Calculated properties

1. TaGe2 (P6222): DFT-PBEsol single-crystal elastic constant C33 425.0 GPa, single-crystal elastic constant C44 107.9 GPa, Hill-averaged Poisson ratio 0.215, longitudinal sound velocity vl (polycrystalline) 5.311 km/s, polycrystalline shear wave velocity 3.201 km/s, Debye temperature from elastic constants 419.8 K
2. FePd3Ni12 (P4/mmm): DFT-PBEsol net magnetic moment μ 0.73 μB/atom
3. rhombohedral Pt6In (No. 148): PET-OMat-S (machine-learned potential) (remark: without LO-TO splitting) highest-frequency Γ mode without LO–TO splitting 166 cm^-1
4. LiNbRuSi (F-43m): PET-OMat-S+D3(BJ) (machine-learned potential) bulk modulus 191 GPa
5. CrTi2NbN4 (R3m): SevenNet-0 (machine-learned potential) E_f -1.21 eV/atom
6. cubic Rb2LiRhF6 (No. 225): DFT-HSE06 computed smallest valence-to-conduction band gap at the same k-point 4.434 eV
7. orthorhombic Co3Fe2Ni2 (No. 44), at 15 GPa: DFT-r2SCAN computed E_gap 0.00 eV
8. PbZn3Se2Te2 (Pmm2): WC (remark: doubtful: it includes the strain energy of another functional's geometry) E_f -0.39 eV/atom
9. AlNi (C2/m), -1.5% biaxial strain in the (001) plane: DFT-r2SCAN largest Ni–ligand distance in the first coordination shell 2.783 Å, ε⊥ (normal to the (001) plane) 1.035 %
10. NaAlSiO4 (I-4): vdW-DF2 (remark: doubtful) hole effective mass (harmonic mean over directions) 5.691 m_e
11. orthorhombic CsMg3ZnPAs2 (No. 25): MACE-MPA-0+D3(BJ) (machine-learned potential) lowest optical phonon frequency at Γ (imaginary shown as negative) 48.79 cm^-1
12. Ta2O5 (Pbam), -2% uniaxial strain along [100]: mBJ conduction-band effective mass 0.83 m_e
13. AgCuGa2Te3Se (P1), P1 order with 50% unlike pairs: DFT-r2SCAN theoretical density 5.788 g/cc, average nearest-neighbour interatomic distance 2.519 Å, lattice parameter a 7.390 Å, unit-cell parameter b 7.409 Å, cell length c 8.584 Å
14. tetragonal selenium dioxide (SeO2) (No. 141): PBEsol+D3(BJ) computed smallest valence-to-conduction band gap at the same k-point 0.486 eV
15. trigonal MgZn7S4Se4 (No. 156): PET-OMat-S (machine-learned potential) (remark: without LO-TO splitting) highest-frequency Γ mode without LO–TO splitting 349 cm^-1
16. tetragonal Mg4Pt3Al (No. 123), on the lattice of Mg4Pt3In: DFT-r2SCAN average nearest-neighbour interatomic distance 2.789 Å, ⟨dNN⟩ (Al site, 12-fold coordination) 2.948 Å
17. orthorhombic molybdenum diphosphide (MoP2) (No. 36), +0.75% uniaxial strain along [100]: r²SCAN+D3(BJ) volume per atom 14.6 Å³/atom
18. cubic KPN2 (No. 227): PET-MAD-S 1.6+D3(BJ) (machine-learned potential) lowest optical phonon frequency at Γ (imaginary shown as negative) -200.7 cm^-1
19. monoclinic C28H16N2 (No. 15): rVV10 (remark: doubtful: the cell isn't fully relaxed) conduction-band effective mass 3.79 m_e
20. Pd2NiPtGe2 (P-4m2): DFT-r2SCAN E_f -0.47 eV/atom
21. rhombohedral Ge3Bi2Se3Te3 (No. 160): DFT (LDA) density of electronic states g(E) within roughly 0.4 eV on either side of the Fermi level 0.168 states/eV per atom
22. rhombohedral Mg7CuO8 (No. 166): DFT-PBEsol net magnetic moment μ 0.06 μB/atom
23. Ta5In11 (P4mm): MACE-MPA-0 (machine-learned potential) volume per atom 20.8 Å³/atom
24. rhombohedral SrNiSb2O6 (No. 146): PBEsol+SOC maximum atom-resolved spin moment 1.521 μ_B, largest orbital moment magnitude on any atom 0.145 μ_B